* CuPaN2 (R-3m): r2SCAN+rVV10 heat of formation -1.2 eV per atom
* SrMn3O4 (Pm-3m): r²SCAN heat of formation -2.0 eV per atom